At the PBEsol level, a 2D form of VScTe₁₀ shows a total magnetic moment per atom of 0.1 μB per atom.